Calculated properties

MgCd2Zn2S5 (Cm) by HSE06 hybrid DFT → average volume per atom 22.6 Å³/atom
ZnMn₂V (#123), neutral vanadium antisite on the Zn site, 32-atom supercell by r2SCAN meta-GGA (remark: doubtful) → maximum host-atom displacement 0.084 Å
Al₄Mo₂Sc(101) surface (#139), film 16.5 angstroms in thickness by r2SCAN meta-GGA → surface energy γ 1.89 J m-2
perovskite strontium ferrate(IV), Ir dopant on a Sr site, 1 out of 8 by DFT (PBEsol) → electronic density of states near the Fermi level (within about 0.4 eV) 0.376 states/eV per atom, electron spin polarization in an energy window around EF -22.25 %, net spin magnetic moment per cell 26.32 Bohr magnetons, highest spin magnetic moment among all atomic sites 2.700 Bohr magnetons
SnFe₂Ba₃O₉ (#123), Zn dopant on a Fe site, 1 out of 4 by r2SCAN+rVV10 (remark: doubtful) → electron spin polarization in an energy window around EF -12.56 %
CdPSe₂S (#12), ultrathin sheet, 1 layer thick by HSE06+D3 → electron affinity χ 3.78 eV
ordered Sn₀.₄Ge₀.₆Te (#8), neutral Te interstitial, 40-atom supercell by r2SCAN meta-GGA → maximum host-atom displacement 1.070 Å
CrMgRbF₆ (#149) by DFT (PBEsol) → average volume per atom 16.0 Å³/atom